With r²SCAN, we obtain for Bi₆Cu₂SiGeSe₁₄ (space group P3, No. 143) a volume of 26.6 Å³/atom.